Formula & Case & Functional & Remark & Gibbs energy of the seventh transition state relative to the separated reactants, Si-N breaks, 25 °C [kJ/mol] & Relative Gibbs energy of the post-reaction complex (25 °C, separated reactants as zero) [kJ/mol] \\
\hline
HF-induced splitting of the Si–N bond in a water-solvated silicon nitride cluster (Si(NH2)2(OH)-NHSiH3) & with 6 extra explicit water molecules and 1 M etchant, via an associative route & LC-ωPBE-D3(BJ)/SMD//B3LYP-D4 & this method missed its lab check & -22.7 & -63.3 \\